1. Rb₂ClI(110) slab (P4/mmm, No. 123), slab thickness = 5.8 Å: revPBE+D3(BJ) calculated E_gap 4.21 eV
2. VCr2O6 (P42/mnm), Fe substituting for V, 1 in 4: r2SCAN net μ_spin per cell 21 μ_B, max. atomic spin moment m_s 2.378 μ_B
3. HfTiVN₃(11-20) slab (P3m1, No. 156), slab thickness = 7.7 Å: PBE (remark: doubtful) surface energy σ 2.35 J m-2
4. HfSnS₃Se (Cm, No. 8), nanosheet, 2 monolayers: LDA mean density of states in a window of roughly ±0.2 eV centred on E_F 0.145 states/eV per atom